Computed values

4H-SiC(1-100)/SiO₂ interface structure, C atom (bonded to 4 Si at 1.89 to 1.99 Å; 3.0 Å from the defect's centre; 1.9 Å into the 4H-SiC from the interface) at a C vacancy (charge 0; 3.7 Å into the 4H-SiC from the interface) in a stack by DFT-HSE06 (remark: one small model of the interface) → intrinsic-atomic-orbital (IAO) charge of C (ground state) -1.04 e